Calculated properties

At the r²SCAN+rVV10 level, one Na atom on free-standing graphene with a four-atom hole (one C and its three neighbours) whose 6 rim atoms each carry one H (where it lands) shows a nearest-neighbor Na–H distance of 2.51 Å.